Calculated properties

At the Boltzmann equation in the hybrid HSE06, with Ca's mass set to 87.6 level, tetragonal calcium tungsten oxide (temperature: 300, mass of: Ca, mass: 87.6) shows an orientationally averaged κph at room temperature from the BTE with HSE06 force constants and an artificial mass for one element of 2.36 W m⁻¹ K⁻¹, a lattice thermal conductivity along the most conductive direction at room temperature from the Boltzmann transport equation (HSE06, atomic mass of one element changed) of 2.37 W m⁻¹ K⁻¹, a lattice thermal conductivity along the least conductive direction at room temperature (BTE, HSE06, atomic mass of one element changed) of 2.33 W m⁻¹ K⁻¹, a κL,max/κL,min at room temperature (HSE06 phonon BTE, mass of one element altered) of 1.02, an average κL without isotope scattering at room temperature (HSE06 BTE, one element's mass modified) of 2.37 W m⁻¹ K⁻¹ and a HSE06-BTE average phonon linewidth normalized by frequency at room temperature with mass substitution on one element of 3.01 %.
According to Boltzmann equation in the hybrid HSE06, with Be's mass set to 112.4, BeCdGe2P4 [I-4] (temperature: 300, mass of: Be, mass: 112.4) has an orientationally averaged κph at room temperature from the BTE with HSE06 force constants and an artificial mass for one element of 20.89 W m⁻¹ K⁻¹, a lattice thermal conductivity along the most conductive direction at room temperature from the Boltzmann transport equation (HSE06, atomic mass of one element changed) of 21.35 W m⁻¹ K⁻¹, a lattice thermal conductivity along the least conductive direction at room temperature (BTE, HSE06, atomic mass of one element changed) of 19.97 W m⁻¹ K⁻¹, a κL,max/κL,min at room temperature (HSE06 phonon BTE, mass of one element altered) of 1.07, an average κL without isotope scattering at room temperature (HSE06 BTE, one element's mass modified) of 21.87 W m⁻¹ K⁻¹ and a HSE06-BTE average phonon linewidth normalized by frequency at room temperature with mass substitution on one element of 0.47 %.
At the Boltzmann equation in the hybrid HSE06, with Pb's mass set to 87.6 level, PbHf(BO3)2 [R-3] (temperature: 300, mass of: Pb, mass: 87.6) shows an orientationally averaged κph at room temperature from the BTE with HSE06 force constants and an artificial mass for one element of 2.44 W m⁻¹ K⁻¹, a lattice thermal conductivity along the most conductive direction at room temperature from the Boltzmann transport equation (HSE06, atomic mass of one element changed) of 2.80 W m⁻¹ K⁻¹, a lattice thermal conductivity along the least conductive direction at room temperature (BTE, HSE06, atomic mass of one element changed) of 1.73 W m⁻¹ K⁻¹, a κL,max/κL,min at room temperature (HSE06 phonon BTE, mass of one element altered) of 1.62, an average κL without isotope scattering at room temperature (HSE06 BTE, one element's mass modified) of 2.50 W m⁻¹ K⁻¹ and a HSE06-BTE average phonon linewidth normalized by frequency at room temperature with mass substitution on one element of 3.76 %.
At the Boltzmann equation in the hybrid HSE06, with P's mass set to 57 level, GaPSc2 [Cmcm] (temperature: 300, mass of: P, mass: 57.0) (remark: without scattering by electrons; metallic, and in good metals electrons carry most of the heat; the lattice part leaves out scattering by electrons, so may be too high) shows an orientationally averaged κph at room temperature from the BTE with HSE06 force constants and an artificial mass for one element of 12.91 W m⁻¹ K⁻¹, a lattice thermal conductivity along the most conductive direction at room temperature from the Boltzmann transport equation (HSE06, atomic mass of one element changed) of 17.99 W m⁻¹ K⁻¹, a lattice thermal conductivity along the least conductive direction at room temperature (BTE, HSE06, atomic mass of one element changed) of 5.30 W m⁻¹ K⁻¹, a κL,max/κL,min at room temperature (HSE06 phonon BTE, mass of one element altered) of 3.39, an average κL without isotope scattering at room temperature (HSE06 BTE, one element's mass modified) of 13.01 W m⁻¹ K⁻¹ and a κ_lat(300 K) along the a axis from the BTE with HSE06 force constants and mass substitution on one element of 15.44 W m⁻¹ K⁻¹.
According to Boltzmann equation in the hybrid HSE06, with Bi's mass set to 96, Bi2NiO6 [P42/mnm] (temperature: 300, mass of: Bi, mass: 96.0) (remark: without scattering by spins) has an orientationally averaged κph at room temperature from the BTE with HSE06 force constants and an artificial mass for one element of 15.39 W m⁻¹ K⁻¹, a lattice thermal conductivity along the most conductive direction at room temperature from the Boltzmann transport equation (HSE06, atomic mass of one element changed) of 17.25 W m⁻¹ K⁻¹, a lattice thermal conductivity along the least conductive direction at room temperature (BTE, HSE06, atomic mass of one element changed) of 14.46 W m⁻¹ K⁻¹, a κL,max/κL,min at room temperature (HSE06 phonon BTE, mass of one element altered) of 1.19, an average κL without isotope scattering at room temperature (HSE06 BTE, one element's mass modified) of 15.50 W m⁻¹ K⁻¹ and a κ_lat(300 K) along the a axis from the BTE with HSE06 force constants and mass substitution on one element of 14.46 W m⁻¹ K⁻¹.
At the Boltzmann equation in the hybrid HSE06, with Mg's mass set to 200.6 level, ordered Mg0.5Hg0.5Te [I-42d] (temperature: 300, mass of: Mg, mass: 200.6) shows an orientationally averaged κph at room temperature from the BTE with HSE06 force constants and an artificial mass for one element of 1.94 W m⁻¹ K⁻¹, a lattice thermal conductivity along the most conductive direction at room temperature from the Boltzmann transport equation (HSE06, atomic mass of one element changed) of 1.97 W m⁻¹ K⁻¹, a lattice thermal conductivity along the least conductive direction at room temperature (BTE, HSE06, atomic mass of one element changed) of 1.88 W m⁻¹ K⁻¹, a κL,max/κL,min at room temperature (HSE06 phonon BTE, mass of one element altered) of 1.05, an average κL without isotope scattering at room temperature (HSE06 BTE, one element's mass modified) of 1.95 W m⁻¹ K⁻¹ and a HSE06-BTE average phonon linewidth normalized by frequency at room temperature with mass substitution on one element of 3.49 %.
According to Boltzmann equation in the hybrid HSE06, with Mg's mass set to 137, MgNi4O8 [R-3m] (temperature: 300, mass of: Mg, mass: 137.0) (remark: without scattering by spins) has an orientationally averaged κph at room temperature from the BTE with HSE06 force constants and an artificial mass for one element of 18.87 W m⁻¹ K⁻¹, a lattice thermal conductivity along the most conductive direction at room temperature from the Boltzmann transport equation (HSE06, atomic mass of one element changed) of 24.64 W m⁻¹ K⁻¹, a lattice thermal conductivity along the least conductive direction at room temperature (BTE, HSE06, atomic mass of one element changed) of 7.33 W m⁻¹ K⁻¹, a κL,max/κL,min at room temperature (HSE06 phonon BTE, mass of one element altered) of 3.36, an average κL without isotope scattering at room temperature (HSE06 BTE, one element's mass modified) of 20.00 W m⁻¹ K⁻¹ and a κ_lat(300 K) along the a axis from the BTE with HSE06 force constants and mass substitution on one element of 24.64 W m⁻¹ K⁻¹.
According to Boltzmann equation in the hybrid HSE06, with Nd's mass set to 60, Nd2SnTe [I41/amd] (temperature: 300, mass of: Nd, mass: 60.0) (remark: without scattering by electrons; metallic, and in good metals electrons carry most of the heat; the lattice part leaves out scattering by electrons, so may be too high) has an orientationally averaged κph at room temperature from the BTE with HSE06 force constants and an artificial mass for one element of 19.16 W m⁻¹ K⁻¹, a lattice thermal conductivity along the most conductive direction at room temperature from the Boltzmann transport equation (HSE06, atomic mass of one element changed) of 20.92 W m⁻¹ K⁻¹, a lattice thermal conductivity along the least conductive direction at room temperature (BTE, HSE06, atomic mass of one element changed) of 15.64 W m⁻¹ K⁻¹, a κL,max/κL,min at room temperature (HSE06 phonon BTE, mass of one element altered) of 1.34, an average κL without isotope scattering at room temperature (HSE06 BTE, one element's mass modified) of 20.39 W m⁻¹ K⁻¹ and a κ_lat(300 K) along the a axis from the BTE with HSE06 force constants and mass substitution on one element of 20.92 W m⁻¹ K⁻¹.
At the Boltzmann equation in the hybrid HSE06, with S's mass set to 127.6 level, BiRhS [P213] (temperature: 300, mass of: S, mass: 127.6) shows an orientationally averaged κph at room temperature from the BTE with HSE06 force constants and an artificial mass for one element of 10.65 W m⁻¹ K⁻¹, a lattice thermal conductivity along the most conductive direction at room temperature from the Boltzmann transport equation (HSE06, atomic mass of one element changed) of 10.65 W m⁻¹ K⁻¹, a lattice thermal conductivity along the least conductive direction at room temperature (BTE, HSE06, atomic mass of one element changed) of 10.65 W m⁻¹ K⁻¹, a κL,max/κL,min at room temperature (HSE06 phonon BTE, mass of one element altered) of 1.00, an average κL without isotope scattering at room temperature (HSE06 BTE, one element's mass modified) of 10.72 W m⁻¹ K⁻¹ and a HSE06-BTE average phonon linewidth normalized by frequency at room temperature with mass substitution on one element of 0.44 %.
At the Boltzmann equation in the hybrid HSE06, with Zn's mass set to 24.3 level, Cu2ZnO4 [I41/amd] (temperature: 300, mass of: Zn, mass: 24.3) shows an orientationally averaged κph at room temperature from the BTE with HSE06 force constants and an artificial mass for one element of 36.15 W m⁻¹ K⁻¹, a lattice thermal conductivity along the most conductive direction at room temperature from the Boltzmann transport equation (HSE06, atomic mass of one element changed) of 49.85 W m⁻¹ K⁻¹, a lattice thermal conductivity along the least conductive direction at room temperature (BTE, HSE06, atomic mass of one element changed) of 8.76 W m⁻¹ K⁻¹, a κL,max/κL,min at room temperature (HSE06 phonon BTE, mass of one element altered) of 5.69, an average κL without isotope scattering at room temperature (HSE06 BTE, one element's mass modified) of 37.52 W m⁻¹ K⁻¹ and a HSE06-BTE average phonon linewidth normalized by frequency at room temperature with mass substitution on one element of 0.93 %.
According to Boltzmann equation in the hybrid HSE06, with In's mass set to 69.7, InAlSb2 [P-4m2] (temperature: 300, mass of: In, mass: 69.7) has an orientationally averaged κph at room temperature from the BTE with HSE06 force constants and an artificial mass for one element of 27.78 W m⁻¹ K⁻¹, a lattice thermal conductivity along the most conductive direction at room temperature from the Boltzmann transport equation (HSE06, atomic mass of one element changed) of 29.43 W m⁻¹ K⁻¹, a lattice thermal conductivity along the least conductive direction at room temperature (BTE, HSE06, atomic mass of one element changed) of 24.48 W m⁻¹ K⁻¹, a κL,max/κL,min at room temperature (HSE06 phonon BTE, mass of one element altered) of 1.20, an average κL without isotope scattering at room temperature (HSE06 BTE, one element's mass modified) of 28.15 W m⁻¹ K⁻¹ and a HSE06-BTE average phonon linewidth normalized by frequency at room temperature with mass substitution on one element of 0.45 %.
According to Boltzmann equation in the hybrid HSE06, with Te's mass set to 28.1, Sc2SiTe [I41/amd] (temperature: 300, mass of: Te, mass: 28.1) (remark: without scattering by electrons; metallic, and in good metals electrons carry most of the heat; the lattice part leaves out scattering by electrons, so may be too high) has an orientationally averaged κph at room temperature from the BTE with HSE06 force constants and an artificial mass for one element of 15.34 W m⁻¹ K⁻¹, a lattice thermal conductivity along the most conductive direction at room temperature from the Boltzmann transport equation (HSE06, atomic mass of one element changed) of 16.97 W m⁻¹ K⁻¹, a lattice thermal conductivity along the least conductive direction at room temperature (BTE, HSE06, atomic mass of one element changed) of 12.08 W m⁻¹ K⁻¹, a κL,max/κL,min at room temperature (HSE06 phonon BTE, mass of one element altered) of 1.40, an average κL without isotope scattering at room temperature (HSE06 BTE, one element's mass modified) of 15.49 W m⁻¹ K⁻¹ and a κ_lat(300 K) along the a axis from the BTE with HSE06 force constants and mass substitution on one element of 16.97 W m⁻¹ K⁻¹.